Simulation summary

At the PBEsol level, GaAlPAs (Pmm2) (at p = 6 GPa) shows a longest Ga bond length in the first coordination shell of 2.384 angstrom and a (V − V0)/V0 of -6.431 %.

According to r2SCAN, BiFeO3 (P4mm) has a magnetic moment of 0.00 Bohr magnetons per atom. Experiment gives BiFeO3 (perovskite) a saturation moment per atom of 0.01 μB (in a saturating field, 5 K, weak ferromagnetism of canted antiferromagnet, epitaxial film, SQUID magnetometry).

According to mBEEF, Zr2CoAu3 (P4mm) has an electronic DOS in a window of about ±0.2 eV centered on the Fermi energy of 0.385 states/eV per atom, a spin polarization near EF of -14.31 % and a largest atomic spin magnetic moment of 1.367 μB.

At the r2SCAN level, Cs3Tl2GaO6 (C2/m) shows an electron band mass of 0.31 m_0.